- CdInPSe (R3m), (112̄0) surface: r²SCAN+rVV10 surface energy 0.65 J/m²
- ScMgNi (P6̄2m), (112̄0) surface, NSP calculation: r²SCAN surface energy 1.18 J/m²
- Ag₁₆Cu₈IrP₇Se₃₂ (P1), (101̄) surface: r²SCAN surface energy 0.25 J/m²
- Zr4Cu3 (I4/mmm), (110) surface: r²SCAN surface energy 1.73 J/m²
- Mg7NiIn8F40 (P-1), (11-1) surface: r²SCAN surface energy 0.73 J/m²
- zircon-type lutetium phosphate (I4₁/amd), (100) surface: r²SCAN surface energy 0.81 J/m²
- Mg2Al2O5 (Ima2), (110) surface: r²SCAN (remark: perhaps lowered by a distortion) surface energy 1.65 J/m²
- Sr₄SnN₄ (P1̄), (1̄13) surface: r²SCAN surface energy 0.79 J/m²